Computed values

We ran GGA-PBEsol on interstitial ruthenium diffusion in anatase titanium(IV) oxide (I4₁/amd, No. 141) (path: the lowest for long-range travel, charge +4) (remark: a rival form or path lies close; the supercell may bias an open shell's anisotropy; not checked against measurements) and found that its slope of the migration barrier with tensile biaxial strain in the (001) plane is 160 meV/%, its slope of the migration barrier with tensile strain under uniaxial stress along [100] (minimum over orientations) is 30 meV/% and its slope of the migration barrier with tensile strain under uniaxial stress along [100] (maximum over orientations) is 103 meV/%.